Simulation summary

We ran DFT-HSE06 on a Si dangling bond (backed by three C) with N in place of the Si near the interface of nitrided SiO2 on the polar faces of 4H-SiC (0.7 Å from interface 1 into the 4H-SiC, Si-face (0001) 4H-SiC in contact with nitrided SiO2) (remark: one site in one model; this method missed its lab check) and found that its transition level above valence band of 4H-SiC (+1/0) is 0.86 eV. When substitutional H at a site 4.6 Å below the Nb(110) surface (H at the vacancy edge, cost of creating the vacancy included) is calculated with r2SCAN+rVV10 on rescaled rev-vdW-DF2 geometries (remark: the same calculation in rev-vdW-DF2 missed its lab check on pure metals), the substitution energy (H taken from gaseous ½ H2, Nb returned to solid Nb) is 2.05 eV. We ran TASK on r2SCAN geometries on Ge (Fd-3m) with Mg on 1.56% of the Ge sites (6.8×10²⁰ cm⁻³) (periodic array of neutral dopants, at the undoped r2SCAN lattice, no spin-orbit coupling, conduction band edge taken at L) (remark: not checked against measurements) and found that its dopant scattering potential for holes (rms matrix element times cell volume, between states 0.55 Å⁻¹ apart and 0.38 eV from the band edge) is 170 eV Å³. We ran optB88-vdW//rev-vdW-DF2 on the reaction Al(EtCp)Cl2* → Al(EtCp)Cl* + Cl* on Al/Ir-terminated IrAl(110) (remark: the same calculation in rev-vdW-DF2 missed its lab check; an adsorbate's ring lies on the surface, and has nearly left its metal) and found that its activation barrier from the adsorbed reactant is 0.45 eV. When a B_Si-Vac_Si pair in zinc-blende SiGe [F-43m, No. 216] (ordered alloy, total magnetic moment 0 μB for q = +1 and 1 μB for q = 0) is calculated with DFT-r2SCAN (remark: the same atoms are lower as another defect; one charge would lose its carrier to a band; such values missed their lab check), the relaxation energy (charge +1, from the geometry of charge 0) is 0.05 eV, the Huang Rhys factor (charge +1, from the geometry of charge 0) is 4.9, the effective phonon energy (charge +1, along the +1/0 configuration coordinate) is 11 meV, the relaxation energy (charge 0, from the geometry of charge +1) is 0.06 eV, the Huang Rhys factor (charge 0, from the geometry of charge +1) is 5.1 and the effective phonon energy (charge 0, along the +1/0 configuration coordinate) is 11 meV. When a gain peak (mostly the C-O stretch of O bonded to C and two Mo; the 2nd highest in wavenumber of 3 such) in the infrared difference spectrum (after less before, reacting groups only, field normal to the surface, 20 cm-1 line width) of the step Ru(dmbd)(CO)3 → Ru(dmbd)(CO)2* + CO* (dmbd = 2,3-dimethylbutadiene) on bare Mo(110) surface (cell area 1.1 nm²) is calculated with r2SCAN+rVV10 (remark: not checked against measurements; the product may have lower forms), the infrared intensity gained (per cell, as that of one line of the same height) is 4.3 km/mol. When gaseous Sc(NH2)(OEt)2 (name: amidodiethoxoscandium) is calculated with ωB97X-D3(BJ), the Hirshfeld charge on the Sc atom is 0.78 e, the Hirshfeld charge on the amido ligand is -0.25 e and the Hirshfeld charge on each ethoxo ligand is -0.27 e. When the sublimation In2(C4H11OSi)2(CH2SiMe3)4(s) → In2(C4H11OSi)2(CH2SiMe3)4(g) (C4H11OSi has SMILES C[Si](C)(C)C[O-], CH2SiMe3 has SMILES C[Si](C)(C)[CH2-]) (molecular solid, P-1, 2 f.u. per primitive cell, assumed isostructural with the gallium analogue) is calculated with r2SCAN-D4//rev-vdW-DF2 (remark: the same calculation in rev-vdW-DF2 missed its lab check on differences between like compounds), the static sublimation energy (no vibrations) is 143.6 kJ/mol, the sublimation enthalpy at 298 K is 140.0 kJ/mol and the D4 dispersion part of the static sublimation energy is 118.0 kJ/mol. We ran ωB97M-V/C-PCM//B3LYP-D4 on the aqueous cleavage of the Si-O bond of Si(OH)3-OH by H3PO4 (6 further explicit waters, etchant at 1 mol/L, associative path) (remark: this method missed its lab check; the change with temperature is unreliable) and found that its log10 of the Eyring rate per bond in s⁻¹ (80 °C, 1 mol/L of etchant) is 0.5 and its log10 of the Eyring rate per bond in s⁻¹ (160 °C, 1 mol/L of etchant) is 0.8. We ran ωB97M-V/C-PCM//B3LYP-D4 on the reaction SiF3(SiH2CH3) + H2O → SiH3(CH3) + SiF3(OH) in aqueous solution (un-ionized molecules at 1 M in pure water, without explicit solvation) (remark: checked against only a few measurements) and found that its Gibbs energy of reaction at 25 °C is -123.6 kJ/mol. We ran transition-state theory on RPBE with rev-vdW-DF2's prefactor on a single Pt adatom on clean RuO2(110) (remark: the same calculation in r2SCAN+rVV10 missed its lab check on barriers; the slab's magnetism may be an artefact) and found that its rate per path of hopping in the easiest direction (25 °C) is 2.1 s⁻¹, its rate per path of hopping in the easiest direction (100 °C) is 660 s⁻¹, its rate per path of hopping in the easiest direction (250 °C) is 450000 s⁻¹ and its rate per path of hopping in the easiest direction (400 °C) is 1.7e+07 s⁻¹. We ran one-shot HSE06 on r2SCAN+rVV10 orbitals and geometries on a free-standing (111) film of 6 cation layers cut from polar orthorhombic (Pca21) ZrO2 (polar axis c, with 1 × (OH⁻ added on the positive face and H⁺ added on the negative face), doped with 1 La for Zr and 1 interstitial H per 46 Å² cell, dopants in the outermost cation layer at the polarization's negative face) (remark: not checked against measurements) and found that its solution energy (taking up hexagonal La2O3 and H2O and giving off monoclinic ZrO2) is -1.641 eV per La. We ran HSE06 on r2SCAN geometries on an O atom (bonded to 1 In and 2 Ga; to 3 Ga without the defect; 2.75 Å from the defect) at an O vacancy holding one H (charge +1; as H on metal; the missing O was bonded to 1 In and 2 Ga; nearest metals Ga at 1.8 Å, In at 1.9 Å, Ga at 2.8 Å, Ga at 3.3 Å and Ga at 3.4 Å) in amorphous In-Ga-Zn-O (In:Ga:Zn = 2:3:1) (remark: such values missed their lab check; a learned potential made the glass) and found that its quadrupole coupling C_Q of ¹⁷O is 5.40 MHz. When a 6-layer stack of BN in Ab Bc Ca Bc Ca Ab stacking (stacking notation starts at the bottom, capitals mark anions) is calculated with rev-vdW-DF2 (remark: not checked against measurements), the spacing between the facing atomic planes of layers 1 and 2 (from the bottom) is 3.272 Å, the spacing between the facing atomic planes of layers 2 and 3 (from the bottom) is 3.261 Å, the spacing between the facing atomic planes of layers 3 and 4 (from the bottom) is 3.257 Å, the spacing between the facing atomic planes of layers 4 and 5 (from the bottom) is 3.258 Å and the spacing between the facing atomic planes of layers 5 and 6 (from the bottom) is 3.272 Å. When an O atom (neighbours Ga at 1.85 Å (which has 5 O), Ga at 1.90 Å (6 O), Ga at 1.95 Å (5 O); 3.39 Å from the defect) at an O vacancy holding one H (charge +1; as H on metal; the missing O was bonded to 1 In and 2 Ga; nearest metals Ga at 1.9 Å, In at 2.3 Å, Ga at 2.8 Å, In at 3.5 Å and In at 3.6 Å) in amorphous indium-gallium oxide (1:1 In:Ga) is calculated with HSE06 on r2SCAN geometries (remark: such values missed their lab check; a learned potential made the glass), the quadrupole coupling C_Q of ¹⁷O is 4.63 MHz and the field-gradient asymmetry η is 0.50. When N_O point defect close to the interface of amorphous Al2O3 on amorphous InGa3Zn2O8 (site in the amorphous Al2O3 film, 1.8 Å off interface 1, bonds to 2 aluminum and 1 gallium) is calculated with HISS (remark: one site in one model; a metastable level in HSE06; includes a wider rearrangement of the stack; the same calculation in HSE06 missed its lab check), the transition level above valence band of amorphous InGa3Zn2O8 (+2/0) is 2.43 eV. We ran DFT-r2SCAN on an O atom (bonded to 3 In and 1 Zn; 2.66 Å from the defect) at an O vacancy (charge 0; the missing O was bonded to 4 In; nearest metals In at 1.7 Å, In at 2.4 Å, In at 2.5 Å, In at 2.8 Å and Zn at 3.7 Å) in amorphous indium-zinc oxide (2:1 In:Zn) (remark: such values missed their lab check; a learned potential made the glass; includes a lasting rearrangement of the glass) and found that its quadrupole coupling C_Q of ¹⁷O is -2.35 MHz and its field-gradient asymmetry η is 0.60. We ran RPBE//r2SCAN+rVV10 on the reaction 1/2 I2(g) → I(surface) on ZrN(100) slab, initially bare, with I surface coverage of 7.2 atoms per square nanometre (0.84 nm² surface cell) (remark: not checked against measurements) and found that its mean reaction energy (from zero up to this coverage) is -1.21 eV and its mean reaction energy (from 4.8 per nm² up to this coverage) is -0.17 eV. We ran ωB97M-V//ωB97X-D3(BJ) on the gas-phase reaction WO(CH3O)2Cl2 + CH3OH → WO(CH3O)3Cl + HCl (remark: this method missed its lab check on activation energies; the saddle lies below the separated products) and found that its activation enthalpy at 298 K (from separated reactants, singlet path) is -11.3 kJ/mol. We ran LAK with a full core hole on r2SCAN geometries on an O atom (neighbours Ga at 1.89 Å (which has 4 O), Ga at 1.93 Å (4 O), In at 2.17 Å (5 O), In at 2.56 Å (5 O); 1.69 Å from the defect) at an O vacancy (charge +2; the missing O was bonded to 3 In and 1 Ga; nearest metals In at 2.1 Å, Ga at 2.1 Å, In at 2.4 Å, In at 2.7 Å and Ga at 3.1 Å) in amorphous In-Ga oxide (In:Ga = 2:1) (remark: such values missed their lab check; a learned potential made the glass) and found that its shift of the onset of the O K-edge absorption (relative to the same atom without the defect) is 0.52 eV and its shift of the centroid of the O K-edge absorption (relative to the same atom without the defect) is -0.17 eV. We ran r2SCAN-D4//ωB97X-D3(BJ) on the gas-phase protolysis WOCl4 + CH3C(O)OH → WO(CH3C(O)O)Cl3 + HCl (remark: the same calculation in ωB97M-V missed its lab check on activation energies) and found that its activation enthalpy at 298 K (from separated reactants, singlet path) is -16.6 kJ/mol. We ran r2SCAN on r2SCAN+rVV10 geometries on an F atom (bonded to Ta; F-Ta 1.84 Å) of intact adsorbed TaF5 on Si(111), with one H on each top Si atom (coverage 0.87 per nm²) and found that its Bader charge of F (ground state) is -0.60 e, its Bader charge of F (with the core hole, counting its charge) is 0.08 e and its adsorbate's gain of Bader electrons with the core hole (which overstates the charge transfer) is 0.16. When interstitial H in a non-crystalline In-Hf-Zn mixed oxide (In:Hf:Zn = 3:1:2 by moles of metal) (sample #2, 145 atoms) is calculated with r2SCAN + transition-state theory (remark: a learned potential made the glass; the activation energy is too high, to judge by measurements on In-Ga-Zn oxides), the activation energy of the defect's diffusivity (charge +1, 100 to 400 °C) is 1.06 eV and the log10 of the diffusivity's Arrhenius prefactor in cm²/s (charge +1, 100 to 400 °C) is -1.3. When O vacancy with added Se near the amorphous SiO2/amorphous InGaZnO4 interface (at a depth of 0.8 Å in amorphous InGaZnO4 from interface 1) is calculated with HISS (remark: one site in one model; the same calculation in HSE06 missed its lab check), the transition level above valence band of amorphous InGaZnO4 (+2/0) is 2.49 eV.